Computed values

Calculations on BaPdBi2 (Cmcm) with PET-OMat-S (machine-learned potential) yield a bulk modulus of 44 GPa.

With DFT-PBEsol, we obtain for the Ag-Co-Ni-Al compound Ag₂CoNiAl₄ (P4mm) a bulk modulus of 135 GPa.

With DFT-PBEsol, we obtain for Cr₃GaC₂ (chromium gallium carbide) (P6₃/mmc) a bulk modulus of 204 GPa.

Calculations on Ba₄Zr₃O₁₀ (barium zirconium oxide) (I4/mmm) with SevenNet-l3i5+D3(BJ) (machine-learned potential) yield a bulk modulus of 132 GPa.

With SevenNet-0 (machine-learned potential), we obtain for MnRhPtNi (Pmmm) a bulk modulus of 148 GPa.

Calculations on chromium selenide bromide (C2/m) with rVV10 yield a bulk modulus of 32 GPa.

Calculations on Sc2Rh4PbAl (P4/mmm) with DFT (r2SCAN) yield a bulk modulus of 167 GPa.

With DFT-PBEsol, we obtain for Mn2InAl (P4/mmm) a bulk modulus of 129 GPa.

Calculations on the Nb-Rh-In compound Nb₂Rh₂In (I4/mmm) with MACE-MPA-0 (machine-learned potential) yield a bulk modulus of 119 GPa.

With DFT-PBEsol, we obtain for HfPdCo (I4mm) a bulk modulus of 171 GPa.

Calculations on the Mo-Ag compound MoAg₂ (Immm) with SevenNet-0 (machine-learned potential) yield a bulk modulus of 134 GPa.

Calculations on ZrRu3Ge2Si2 (Pm) with DFT-PBEsol yield a bulk modulus of 172 GPa.

Calculations on La₂Ni₂SnSiP₂ (P4mm) with DFT (r2SCAN) yield a bulk modulus of 81 GPa.

Calculations on Zr₃PtNiCuAl₃ (P6̄) with DFT-PBEsol yield a bulk modulus of 149 GPa.

Calculations on the Sc-Cu compound Sc₂Cu (I4/mmm) with DFT-PBEsol yield a bulk modulus of 74 GPa.

With DFT (r2SCAN), we obtain for Sr₂CoPt₃Si₄ (strontium cobalt platinum silicide) (P4̄m2) a bulk modulus of 116 GPa.

With BEEF-vdW, we obtain for 1T-tantalum ditelluride (P3̄m1) a bulk modulus of 26 GPa.

With DFT-PBEsol, we obtain for Ca₂CdTe₃ (calcium cadmium telluride) (Immm) (using the Ca₂MgTe₃ cell parameters) a bulk modulus of 48 GPa.

Calculations on the Ta-Ni-Zn compound Ta₂Ni₂Zn₃ (C2/m) with MACE-MPA-0 (machine-learned potential) yield a bulk modulus of 137 GPa.

Calculations on Ni2In (Pnma) with PET-OMat-S (machine-learned potential) yield a bulk modulus of 139 GPa.

Calculations on Cs₃RbOI₂ (Immm) with DFT-PBEsol yield a bulk modulus of 11 GPa.

With SOGGA, we obtain for the Zr-Hg-Al compound Zr₂HgAl (P4/mmm) a bulk modulus of 116 GPa.

With DFT (r2SCAN), we obtain for the Ni-Ag compound NiAg₄ (Immm) (using the AuAg₄ cell parameters) a bulk modulus of 69 GPa.

With EAM (force field), we obtain for the Co-Cu compound CoCu₈ (I4/mmm) a bulk modulus of 134 GPa.